Computed values

1. AlSiO3(OH) [P2_1/c, monoclinic]: r2SCAN energy separation between the two highest valence bands 0.06 eV